[rev-vdW-DF2] a 5-layer stack of GaS in AbbA BccB CaaC AbbA BccB stacking, sites lettered from the bottom, anions in capitals (remark: not checked against measurements; this method probably binds layers somewhat too strongly): interlayer binding energy (per interface) = 15.92 meV/Å²
[rev-vdW-DF2] 7L MoSe2 (AbA BcB CaC AbA BcB CaC AbA), sites lettered from the bottom, anions in capitals (remark: not checked against measurements; sensitive to the choice of valence shells): interlayer binding energy (per interface) = 22.61 meV/Å²
[rev-vdW-DF2] a bilayer of ZrSSe (S-Zr-Se from the bottom) on SnSe2 sliding from AbC AcB to AbC BaC stacking, sites lettered from the bottom, anions in capitals, strained to a common lattice (remark: not checked against measurements; sensitive to the choice of valence shells): interlayer binding energy (in AbC BaC stacking) = 18.08 meV/Å², sliding barrier (out of AbC BaC stacking) = 20.72 meV per unit cell, sliding barrier per area (out of AbC BaC stacking) = 1.682 meV/Å², sliding barrier (out of AbC AcB stacking) = 7.22 meV per unit cell, peak interlayer shear stress (out of AbC BaC stacking) = 341 MPa
[rev-vdW-DF2] a parallel bilayer of GaSe-type AlS on HfS2 sliding from AbC AbbA to AbC BccB stacking, sites lettered from the bottom, anions in capitals, strained to a common lattice (remark: not checked against measurements; this method probably binds layers somewhat too strongly): interlayer binding energy (in AbC AbbA stacking) = 18.20 meV/Å², sliding barrier (out of AbC AbbA stacking) = 20.82 meV per unit cell, sliding barrier per area (out of AbC AbbA stacking) = 1.865 meV/Å², sliding barrier (out of AbC BccB stacking) = 6.31 meV per unit cell
[LDA] 6-layer WS2 in the AbA–BcB–CaC–AbA–CaC–AbA stacking order (bottom to top), sites lettered from the bottom, anions in capitals (remark: not checked against measurements; the LDA lacks long-range dispersion): interlayer binding energy (per interface) = 12.09 meV/Å²
[optB86b-vdW] WSe2 (5 ML, layer sequence AbA BcB AbA BcB AbA), sites lettered from the bottom, anions in capitals (remark: not checked against measurements; sensitive to the choice of valence shells): interlayer binding energy (per interface) = 24.83 meV/Å²
[rev-vdW-DF2] bilayer HfS2 (parallel stacking) sliding AbC AbC to AbC BcA, sites lettered from the bottom, anions in capitals (remark: not checked against measurements; this method probably binds layers somewhat too strongly): interlayer binding energy (in AbC AbC stacking) = 19.09 meV/Å², sliding barrier (out of AbC AbC stacking) = 29.06 meV per unit cell, sliding barrier per area (out of AbC AbC stacking) = 2.565 meV/Å², sliding barrier (out of AbC BcA stacking) = 2.90 meV per unit cell
[optB86b-vdW] 3L MoSe2/WSe2/WSe2 (bottom → top, AbA BaB AcA), sites lettered from the bottom, anions in capitals, strained to a common lattice (remark: not checked against measurements; sensitive to the choice of valence shells): interlayer binding energy (per interface) = 25.01 meV/Å²
[rev-vdW-DF2] a bilayer of GaSe-type Ga2SSe (S-Ga-Ga-Se from the bottom) on H-MoTe2 sliding from AbA BaaB to AbA CbbC stacking, sites lettered from the bottom, anions in capitals, strained to a common lattice (remark: not checked against measurements; sensitive to the choice of valence shells): interlayer binding energy (in AbA BaaB stacking) = 18.33 meV/Å², sliding barrier (out of AbA BaaB stacking) = 19.46 meV per unit cell, sliding barrier per area (out of AbA BaaB stacking) = 1.732 meV/Å², sliding barrier (out of AbA CbbC stacking) = 10.48 meV per unit cell, peak interlayer shear stress (out of AbA BaaB stacking) = 372 MPa
[LDA] ZrSSe (Se-Zr-S from the bottom) on HfSe2 bilayer sliding from AbC AcB to AbC BaC stacking, sites lettered from the bottom, anions in capitals, strained to a common lattice (remark: not checked against measurements; rough, as the gap is nearly or fully closed; the LDA lacks long-range dispersion): interlayer binding energy (in AbC BaC stacking) = 12.14 meV/Å²
[optB86b-vdW] monolayer of HfSe2 atop a polar Al2Se3 monolayer isostructural with α-In2Se3, 1×1 on 1×1 cells, the polar layer strained to fit, the polar layer's dipole away from HfSe2, which lies on its sixfold side (remark: not checked against measurements; sensitive to the choice of valence shells): interlayer binding energy = 21.62 meV/Å², interlayer spacing between the facing atomic planes = 3.100 Å
[optB86b-vdW] 3-layer stack of α-In2Se3 (fourfold side down) in AbBcA CaAbC BcCaB stacking, sites lettered from the bottom, anions in capitals (remark: not checked against measurements; rough, as the gap is nearly or fully closed; sensitive to the choice of valence shells): interlayer binding energy (per interface) = 20.09 meV/Å²
[optB86b-vdW] monolayer of SnS2 atop a polar Ga2S3 monolayer isostructural with α-In2Se3, 1×1 on 1×1 cells, the polar layer strained to fit, the polar layer's dipole away from SnS2, which lies on its sixfold side (remark: not checked against measurements; this method probably binds layers somewhat too strongly): interlayer binding energy = 20.29 meV/Å²
[optB86b-vdW] bilayer GaSe (parallel, AbbA BccB → AbbA CaaC sliding), at +4% biaxial strain, sites lettered from the bottom, anions in capitals (remark: not checked against measurements; sensitive to the choice of valence shells): interlayer binding energy = 18.57 meV/Å², sliding barrier = 18.96 meV per unit cell, sliding barrier per area = 1.422 meV/Å², peak interlayer shear stress = 317 MPa
[optB86b-vdW] a bilayer of ZrSSe (S-Zr-Se from the bottom) on PtSe2 sliding from AbC AcB to AbC BaC stacking, sites lettered from the bottom, anions in capitals, strained to a common lattice (remark: not checked against measurements; sensitive to the choice of valence shells): interlayer binding energy (in AbC BaC stacking) = 21.74 meV/Å², sliding barrier (out of AbC BaC stacking) = 22.41 meV per unit cell, sliding barrier per area (out of AbC BaC stacking) = 1.881 meV/Å², sliding barrier (out of AbC AcB stacking) = 6.75 meV per unit cell, peak interlayer shear stress (out of AbC BaC stacking) = 368 MPa
[rev-vdW-DF2] bilayer of BiTeI (I-Bi-Te from the bottom) on BiTeI (Te-Bi-I from the bottom) sliding from AbC AbC to AbC BcA stacking, sites lettered from the bottom, anions in capitals (remark: not checked against measurements; sensitive to the choice of valence shells): interlayer binding energy (in AbC AbC stacking) = 13.72 meV/Å², sliding barrier (out of AbC AbC stacking) = 19.66 meV per unit cell, sliding barrier per area (out of AbC AbC stacking) = 1.197 meV/Å², sliding barrier (out of AbC BcA stacking) = 15.86 meV per unit cell, peak interlayer shear stress (out of AbC AbC stacking) = 235 MPa
[LDA] a bilayer of GaSe-type GaInS2 (S-Ga-In-S from the bottom) sliding from AbbA BaaB to AbbA CbbC stacking, sites lettered from the bottom, anions in capitals (remark: not checked against measurements; the LDA lacks long-range dispersion): interlayer binding energy (in AbbA BaaB stacking) = 8.96 meV/Å²
[rev-vdW-DF2] stack of α-In2Se3-type In2S3 (fourfold side up), α-In2Se3-type In2S3 (fourfold side down) and α-In2Se3-type In2S3 (fourfold side down) (bottom to top) in AcBbA BcCaB CaAbC stacking, sites lettered from the bottom, anions in capitals (remark: not checked against measurements; rough, as the gap is nearly or fully closed; this method probably binds layers somewhat too strongly): interlayer binding energy (per interface) = 16.22 meV/Å²